Simulation summary

Q: What does HSE06 on r²SCAN geometries give for an O atom (bonded to 3 Ga at 1.79 to 1.95 Å) in amorphous Ga2O3 (melt-quench model no. 8, without defects) (remark: such values missed their lab check; a learned potential made the glass)?
A: The C_Q(¹⁷O) is 5.28 MHz.

Task: estimate the r2SCAN meta-GGA result for an O atom (bonded to 1 Ga and 2 Zn; 3.28 Å from the defect) at interstitial H (charge -1; as H on metal; nearest metals Zn at 1.7 Å, Ga at 1.9 Å, Zn at 2.1 Å, Ga at 2.4 Å and Zn at 2.9 Å) in a-InGaZnO (In:Ga:Zn = 1:3:6) (remark: such values missed their lab check; a learned potential made the glass; usually not the lowest form at this charge).
Answer: C_Q(¹⁷O) 3.94 MHz and electric field gradient asymmetry parameter 0.52

Task: estimate the r2SCAN meta-GGA result for an O atom (bonded to 2 In and 2 Ga at 1.84 to 2.31 Å) in non-crystalline In-Ga oxide of metal composition In:Ga = 2:1 (melt-quench model no. 8, without defects) (remark: such values missed their lab check; a learned potential made the glass).
Answer: C_Q(¹⁷O) -1.59 MHz and electric field gradient asymmetry parameter 0.17

Task: estimate the HSE06 on r²SCAN geometries result for an O atom (of a hydroxyl; neighbours Zn at 1.88 Å (which has 4 O), In at 2.11 Å (6 O); H at 0.980 Å; 0.98 Å from the defect) at interstitial H (charge -1; as a hydroxyl; nearest metals Zn at 2.3 Å, Ga at 2.5 Å, In at 2.7 Å, In at 3.0 Å and Ga at 3.1 Å) in amorphous In-Ga-Zn oxide (In:Ga:Zn = 2:3:1) (remark: such values missed their lab check; a learned potential made the glass; it may ionize in a larger cell; metals trap two of the electrons, and in HSE06 such forms are almost never as stable as charge +1; includes a lasting rearrangement of the glass; the sign means little, as η is near 1).
Answer: C_Q(¹⁷O) 5.68 MHz and electric field gradient asymmetry parameter 0.90

Task: estimate the LAK on r²SCAN geometries result for an O atom (bonded to 3 Ga; 2.67 Å from the defect) at an O vacancy holding one H (charge -1; as H on metal; the missing O was bonded to 3 Ga; nearest metals Ga at 1.5 Å, Ga at 1.5 Å, Ga at 1.8 Å, Ga at 3.3 Å and Ga at 3.5 Å) in non-crystalline Ga-Zn oxide of metal composition Ga:Zn = 5:1 (remark: such values missed their lab check; a learned potential made the glass; metals trap two of the electrons).
Answer: C_Q(¹⁷O) 6.03 MHz

Task: estimate the HSE06 on r²SCAN geometries result for an O atom (bonded to 3 Ga at 1.85 to 1.92 Å) in non-crystalline Ga-Zn oxide of metal composition Ga:Zn = 1:1 (melt-quench model no. 6, without defects) (remark: such values missed their lab check; a learned potential made the glass).
Answer: C_Q(¹⁷O) 5.96 MHz

Task: estimate the LAK on r²SCAN geometries result for an O atom (bonded to 2 In and 2 Zn; 3.52 Å from the defect) at interstitial H (charge -1; as H on metal; nearest metals Zn at 1.7 Å, In at 1.9 Å, Zn at 2.9 Å, Zn at 3.3 Å and Zn at 3.4 Å) in non-crystalline In-Zn oxide of metal composition In:Zn = 1:1 (remark: such values missed their lab check; a learned potential made the glass; usually not the lowest form at this charge; includes a lasting rearrangement of the glass).
Answer: C_Q(¹⁷O) -3.26 MHz

Q: What does HSE06 on r²SCAN geometries give for an O atom (bonded to 3 In and 1 Ga; 2.75 Å from the defect) at interstitial H (charge +1; as a hydroxyl; nearest metals In at 2.5 Å, In at 2.6 Å, Ga at 2.6 Å, Zn at 2.7 Å and In at 2.7 Å) in a-InGaZnO (In:Ga:Zn = 2:1:3) (remark: such values missed their lab check; a learned potential made the glass)?
A: The C_Q(¹⁷O) is 2.06 MHz.

Task: estimate the HSE06 on r²SCAN geometries result for an O atom (bonded to 3 In and 1 Zn at 2.12 to 2.35 Å) in non-crystalline In-Zn oxide of metal composition In:Zn = 5:1 (melt-quench model no. 3, without defects) (remark: such values missed their lab check; a learned potential made the glass).
Answer: C_Q(¹⁷O) 3.13 MHz

Q: What does HSE06 on r²SCAN geometries give for an O atom (bonded to 1 In and 2 Ga at 1.84 to 2.17 Å) in non-crystalline In-Ga oxide of metal composition In:Ga = 1:5 (melt-quench model no. 3, without defects) (remark: such values missed their lab check; a learned potential made the glass)?
A: The C_Q(¹⁷O) is 5.77 MHz.

Q: What does r2SCAN meta-GGA give for an O atom (bonded to 2 In and 1 Ga; 2.91 Å from the defect) at an O vacancy (charge 0; the missing O was bonded to 1 In and 2 Ga; nearest metals In at 1.6 Å, Ga at 1.7 Å, Ga at 2.2 Å, Zn at 3.4 Å and Zn at 3.5 Å) in amorphous In-Ga-Zn oxide (In:Ga:Zn = 2:1:1) (remark: such values missed their lab check; a learned potential made the glass)?
A: The C_Q(¹⁷O) is 5.06 MHz and the electric field gradient asymmetry parameter is 0.22.

Task: estimate the HSE06 on r²SCAN geometries result for an O atom (bonded to 3 In and 1 Zn at 2.09 to 2.20 Å) in amorphous In-Ga-Zn oxide (In:Ga:Zn = 5:1:6) (defect-free, quenched sample 7) (remark: such values missed their lab check; a learned potential made the glass).
Answer: C_Q(¹⁷O) -3.27 MHz

Q: What does HSE06 on r²SCAN geometries give for an O atom (bonded to 2 In and 1 Ga; 3.57 Å from the defect) at interstitial H (charge +1; as a hydroxyl; nearest metals In at 2.8 Å, Zn at 2.8 Å, In at 2.9 Å, Ga at 3.4 Å and In at 3.7 Å) in a-InGaZnO (In:Ga:Zn = 10:1:1) (remark: such values missed their lab check; a learned potential made the glass; includes a lasting rearrangement of the glass)?
A: The C_Q(¹⁷O) is 5.92 MHz.

Q: What does HSE06 on r²SCAN geometries give for an O atom (bonded to 2 In and 1 Ga at 1.81 to 2.17 Å) (the higher in coupling of 2 such) in non-crystalline In-Ga oxide of metal composition In:Ga = 1:1 (melt-quench model no. 7, without defects) (remark: such values missed their lab check; a learned potential made the glass)?
A: The C_Q(¹⁷O) is 5.64 MHz.

Task: estimate the r2SCAN meta-GGA result for an O atom (bonded to 2 In and 2 Zn; 3.28 Å from the defect) at interstitial H (charge +1; as a hydroxyl; nearest metals Zn at 2.4 Å, Zn at 2.4 Å, Zn at 2.5 Å, Zn at 2.6 Å and In at 2.6 Å) in non-crystalline In-Zn oxide of metal composition In:Zn = 1:2 (remark: such values missed their lab check; a learned potential made the glass; the sign means little, as η is near 1).
Answer: C_Q(¹⁷O) -1.56 MHz and electric field gradient asymmetry parameter 0.93

Task: estimate the r2SCAN meta-GGA result for an O atom (bonded to 3 In; 1.49 Å from the defect) at interstitial H (charge -1; as a hydroxyl; nearest metals In at 2.6 Å, In at 2.7 Å, Ga at 2.7 Å, In at 2.8 Å and In at 3.0 Å) in a-InGaZnO (In:Ga:Zn = 2:1:2) (remark: such values missed their lab check; a learned potential made the glass; it may ionize in a larger cell; metals trap two of the electrons, and in HSE06 such forms are almost never as stable as charge +1; includes a lasting rearrangement of the glass; the sign means little, as η is near 1).
Answer: C_Q(¹⁷O) -2.97 MHz and electric field gradient asymmetry parameter 0.95

Task: estimate the r2SCAN meta-GGA result for an O atom (bonded to 1 In and 2 Ga; 3.41 Å from the defect) at an O vacancy (charge +2; the missing O was bonded to 2 In and 1 Ga; nearest metals In at 2.3 Å, Ga at 2.7 Å, In at 2.8 Å, Ga at 3.1 Å and Ga at 3.3 Å) in a-InGaZnO (In:Ga:Zn = 1:4:1) (remark: such values missed their lab check; a learned potential made the glass).
Answer: C_Q(¹⁷O) 5.73 MHz and electric field gradient asymmetry parameter 0.67

Q: What does LAK on r²SCAN geometries give for an O atom (bonded to 4 In; 3.76 Å from the defect) at interstitial H (charge +1; as a hydroxyl; nearest metals In at 2.6 Å, In at 2.6 Å, In at 2.6 Å, In at 2.7 Å and In at 2.8 Å) in amorphous In2O3 (remark: such values missed their lab check; a learned potential made the glass)?
A: The C_Q(¹⁷O) is 4.88 MHz.

Task: estimate the HSE06 on r²SCAN geometries result for an O atom (bonded to 1 In and 3 Zn at 1.93 to 2.18 Å) in amorphous In-Zn oxide (In:Zn = 1:5) (defect-free, quenched sample 3) (remark: such values missed their lab check; a learned potential made the glass).
Answer: C_Q(¹⁷O) -4.82 MHz

Task: estimate the r2SCAN meta-GGA result for an O atom (bonded to 2 Ga and 1 Zn at 1.80 to 2.01 Å) in non-crystalline Ga-Zn oxide of metal composition Ga:Zn = 2:1 (melt-quench model no. 6, without defects) (remark: such values missed their lab check; a learned potential made the glass).
Answer: C_Q(¹⁷O) 5.88 MHz and electric field gradient asymmetry parameter 0.54

Task: estimate the HSE06 on r²SCAN geometries result for an O atom (bonded to 2 In and 1 Ga; 2.41 Å from the defect) at an O vacancy (charge +2; the missing O was bonded to 2 In and 2 Ga; nearest metals In at 2.0 Å, Ga at 2.3 Å, Ga at 2.4 Å, In at 2.5 Å and In at 3.5 Å) in non-crystalline In-Ga oxide of metal composition In:Ga = 1:2 (remark: such values missed their lab check; a learned potential made the glass; the sign means little, as η is near 1).
Answer: C_Q(¹⁷O) 5.52 MHz

Q: What does r2SCAN meta-GGA give for an O atom (bonded to 2 In and 2 Zn; 2.52 Å from the defect) at interstitial H (charge -1; as H on metal; nearest metals Zn at 1.9 Å, In at 1.9 Å, Zn at 2.2 Å, Zn at 2.5 Å and Zn at 3.2 Å) in amorphous In-Ga-Zn oxide (In:Ga:Zn = 1:1:4) (remark: such values missed their lab check; a learned potential made the glass; usually not the lowest form at this charge; includes a lasting rearrangement of the glass)?
A: The C_Q(¹⁷O) is -1.89 MHz and the electric field gradient asymmetry parameter is 0.29.

Q: What does r2SCAN meta-GGA give for an O atom (bonded to 4 Zn; to 5 Zn without the defect; 2.56 Å from the defect) at an O vacancy (charge 0; the missing O was bonded to 1 Ga and 2 Zn; nearest metals Zn at 1.6 Å, Zn at 1.6 Å, Ga at 2.4 Å, Zn at 2.7 Å and Zn at 2.8 Å) in amorphous Ga-Zn oxide (Ga:Zn = 1:5) (remark: such values missed their lab check; a learned potential made the glass)?
A: The C_Q(¹⁷O) is -1.91 MHz and the electric field gradient asymmetry parameter is 0.16.

Task: estimate the HSE06 on r²SCAN geometries result for an O atom (bonded to 3 In and 1 Ga; 3.56 Å from the defect) at interstitial H (charge +1; as a hydroxyl; nearest metals Ga at 2.4 Å, In at 2.6 Å, Ga at 2.6 Å, In at 2.9 Å and In at 2.9 Å) in amorphous In-Ga-Zn oxide (In:Ga:Zn = 3:1:1) (remark: such values missed their lab check; a learned potential made the glass).
Answer: C_Q(¹⁷O) 4.14 MHz

Q: What does HSE06 on r²SCAN geometries give for an O atom (bonded to 3 In; 3.19 Å from the defect) at an O vacancy (charge 0; the missing O was bonded to 4 In; nearest metals In at 1.8 Å, In at 1.9 Å, In at 1.9 Å, In at 3.6 Å and In at 3.7 Å) in a-InGaZnO (In:Ga:Zn = 5:1:3) (remark: such values missed their lab check; a learned potential made the glass)?
A: The C_Q(¹⁷O) is 5.47 MHz.

Task: estimate the r2SCAN meta-GGA result for an O atom (neighbours Ga at 1.84 Å (which has 4 O), Zn at 1.92 Å (4 O), Zn at 2.15 Å (4 O), Zn at 2.32 Å (4 O); 2.53 Å from the defect) at an O vacancy holding one H (charge +1; as H on metal; the missing O was bonded to 4 Zn; nearest metals Zn at 1.7 Å, Zn at 2.0 Å, Zn at 2.2 Å, Zn at 2.7 Å and Zn at 3.2 Å) in non-crystalline Ga-Zn oxide of metal composition Ga:Zn = 1:2 (remark: such values missed their lab check; a learned potential made the glass; the sign means little, as η is near 1).
Answer: C_Q(¹⁷O) 2.75 MHz and electric field gradient asymmetry parameter 0.98

Q: What does r2SCAN meta-GGA give for an O atom (bonded to 1 In and 2 Ga; to 1 In, 2 Ga and 1 Zn without the defect; 3.58 Å from the defect) at an O vacancy (charge +2; the missing O was bonded to 1 In and 2 Ga; nearest metals In at 2.2 Å, Ga at 2.4 Å, Ga at 3.2 Å, In at 3.7 Å and Ga at 3.8 Å) in a-InGaZnO (In:Ga:Zn = 3:2:1) (remark: such values missed their lab check; a learned potential made the glass)?
A: The C_Q(¹⁷O) is 5.35 MHz and the electric field gradient asymmetry parameter is 0.27.

Q: What does LAK on r²SCAN geometries give for an O atom (bonded to 1 In, 1 Ga and 2 Zn; 2.87 Å from the defect) at interstitial H (charge -1; as a hydroxyl; nearest metals In at 2.5 Å, Zn at 2.6 Å, In at 2.7 Å, In at 2.7 Å and Zn at 2.8 Å) in amorphous In-Ga-Zn oxide (In:Ga:Zn = 1:2:1) (remark: such values missed their lab check; a learned potential made the glass; it may ionize in a larger cell; metals trap two of the electrons, and in HSE06 such forms are almost never as stable as charge +1; includes a lasting rearrangement of the glass)?
A: The C_Q(¹⁷O) is 3.48 MHz.

Task: estimate the r2SCAN meta-GGA result for an O atom (bonded to 2 Ga and 1 Zn; 2.68 Å from the defect) at an O vacancy holding two H (charge +2; as one H on metal and a hydroxyl; the missing O was bonded to 2 Ga and 2 Zn; nearest metals Zn at 1.5 Å, Ga at 1.9 Å, Zn at 2.2 Å, Ga at 2.3 Å and Ga at 3.3 Å) in amorphous In-Ga-Zn oxide (In:Ga:Zn = 1:3:2) (remark: such values missed their lab check; a learned potential made the glass).
Answer: C_Q(¹⁷O) 2.97 MHz and electric field gradient asymmetry parameter 0.74

Task: estimate the LAK on r²SCAN geometries result for an O atom (bonded to 3 In and 1 Ga; 2.94 Å from the defect) at an O vacancy (charge +2; the missing O was bonded to 3 In and 1 Ga; nearest metals In at 2.1 Å, Ga at 2.4 Å, In at 2.5 Å, In at 2.7 Å and Ga at 3.3 Å) in non-crystalline In-Ga oxide of metal composition In:Ga = 3:1 (remark: such values missed their lab check; a learned potential made the glass).
Answer: C_Q(¹⁷O) 1.81 MHz